(111) face of bare aluminum, ordered monolayer of the phosphonic acid C11H23O3P (R-PO(OH)2 → RPO3H* + ½ H2, R = undec-10-enyl), 3.63 molecules per nm², 1 per cell by rev-vdW-DF2 (remark: this kind of calculation missed its lab check) -> monolayer thickness (top atom of the uncoated surface to top atom of the molecules, excluding H) 11.9 Å
clean monoclinic ZrO2(001), ordered monolayer of the sulfonic acid C12H26O3S (R-SO3H → RSO3* + H*, R = dodecyl, H* on a surface anion), 2.48 molecules per nm², 2 per cell by rev-vdW-DF2 (remark: this kind of calculation missed its lab check; includes a rearrangement of the surface) -> monolayer thickness (top atom of the uncoated surface to top atom of the molecules, excluding H) 9.3 Å
(111) face of bare silver, ordered monolayer of the phosphonic acid C6H7O3P (R-PO(OH)2 → RPO3* + H2, R = phenyl), 4.63 molecules per nm², 2 per cell by rev-vdW-DF2 (remark: this kind of calculation missed its lab check) -> monolayer thickness (top atom of the uncoated surface to top atom of the molecules, excluding H) 6.9 Å
(111) face of bare palladium, ordered monolayer of the phosphonic acid C8H19O3P (R-PO(OH)2 → RPO3H* + ½ H2, R = octyl), 3.81 molecules per nm², 1 per cell by rev-vdW-DF2 (remark: this kind of calculation missed its lab check; r2SCAN+rVV10's magnetism here may be an artefact; without spin, though the layer may be magnetic) -> monolayer thickness (top atom of the uncoated surface to top atom of the molecules, excluding H) 9.6 Å
(100) face of bare copper, ordered monolayer of the carboxylic acid C7HF5O2 (R-COOH → RCOO* + ½ H2, R = pentafluorophenyl), 3.94 molecules per nm², 2 per cell by rev-vdW-DF2 (remark: this kind of calculation missed its lab check) -> monolayer thickness (top atom of the uncoated surface to top atom of the molecules, excluding H) 8.0 Å
Si(110):H (1 H per topmost Si), ordered monolayer of the alkene C14H28 (Si-H* + R-CH=CH2 → Si-CH2CH2R*, R = dodecyl), 4.79 molecules per nm², 2 per cell by rev-vdW-DF2 (remark: this kind of calculation missed its lab check) -> monolayer thickness (top atom of the uncoated surface to top atom of the molecules, excluding H) 15.6 Å
bare AlN(10-10) surface, ordered monolayer of the thiol C6H5F9S (R-SH → RS* + H*, R = 1H,1H,2H,2H-perfluorohexyl, H* on a surface anion), 3.24 molecules per nm², 1 per cell by rev-vdW-DF2 (remark: this kind of calculation missed its lab check) -> monolayer thickness (top atom of the uncoated surface to top atom of the molecules, excluding H) 8.9 Å
pristine (0001) surface of hexagonal La2O3, ordered monolayer of the thiol C10H5F17S (R-SH → RS* + H*, R = 1H,1H,2H,2H-perfluorodecyl, H* on a surface anion), 3.74 molecules per nm², 2 per cell by rev-vdW-DF2 (remark: this kind of calculation missed its lab check; includes a rearrangement of the surface) -> monolayer thickness (top atom of the uncoated surface to top atom of the molecules, excluding H) 14.2 Å
α-quartz SiO2(0001) surface with a geminal silanol density of 9.7 nm⁻², ordered monolayer of the aminosilane C10H12F5NSi (O-H* + R-SiMe2(NMe2) → O-SiMe2R* + HNMe2, R = pentafluorophenyl), 3.25 molecules per nm², 2 per cell by rev-vdW-DF2 (remark: this kind of calculation missed its lab check; includes a rearrangement of the surface) -> monolayer thickness (top atom of the uncoated surface to top atom of the molecules, excluding H) 7.2 Å
bare TiN(100) surface, ordered monolayer of the thiol C6H5F9S (R-SH → RS* + ½ H2, R = 1H,1H,2H,2H-perfluorohexyl), 3.2 molecules per nm², 2 per cell by rev-vdW-DF2 (remark: this kind of calculation missed its lab check) -> monolayer thickness (top atom of the uncoated surface to top atom of the molecules, excluding H) 8.5 Å
adsorbate-free rutile-type GeO2(110), ordered monolayer of the phosphonic acid C4H11O3P (R-PO(OH)2 → RPO3H* + H*, R = butyl, H* on a surface anion), 4.2 molecules per nm², 3 per cell by rev-vdW-DF2 (remark: this kind of calculation missed its lab check; sensitive to the slab's thickness; not every molecule is bonded to the surface; protons moved, so the layer isn't quite the equation's product) -> monolayer thickness (top atom of the uncoated surface to top atom of the molecules, excluding H) 5.7 Å
(111) face of bare rhodium, ordered monolayer of the thiol C6H6S (R-SH → RS* + ½ H2, R = phenyl), 4.6 molecules per nm², 2 per cell by rev-vdW-DF2 (remark: this kind of calculation missed its lab check) -> monolayer thickness (top atom of the uncoated surface to top atom of the molecules, excluding H) 6.1 Å
bare tetragonal SrTiO3(001), SrO-ended, ordered monolayer of the alcohol C10H5F17O (R-OH → RO* + H*, R = 1H,1H,2H,2H-perfluorodecyl, H* on a surface anion), 3.3 molecules per nm², 1 per cell by rev-vdW-DF2 (remark: this kind of calculation missed its lab check) -> monolayer thickness (top atom of the uncoated surface to top atom of the molecules, excluding H) 12.8 Å
bare θ-TaN(0001), ending in Ta, ordered monolayer of the thiol C8H18S (R-SH → RS* + ½ H2, R = octyl), 4.48 molecules per nm², 1 per cell by rev-vdW-DF2 (remark: this kind of calculation missed its lab check) -> monolayer thickness (top atom of the uncoated surface to top atom of the molecules, excluding H) 9.6 Å
adsorbate-free rutile-type SnO2(110), ordered monolayer of C6H6O (R-OH → RO* + H*, R = phenyl, H* on a surface anion), 4.66 molecules per nm², 2 per cell by rev-vdW-DF2 (remark: this kind of calculation missed its lab check; sensitive to the slab's thickness) -> monolayer thickness (top atom of the uncoated surface to top atom of the molecules, excluding H) 4.5 Å